formula	space group	system	functional	cell spin magnetic moment [μB]	maximum site-projected spin moment [μB]
digallium pentatelluride (Ga2Te5)	I4/m	substitutional Ta impurity at the Ga site (Ta_Ga), 1 in 8	SCAN+rVV10	1.996	1.119